Computed values

formula, space group, system, method, net magnetic moment [μB per atom]
vanadium dioxide (VO2), -, "sheet, on the lattice of WO2", PBE, 0.2
Ni3Ir, Pmm2, -, AM05, 0.5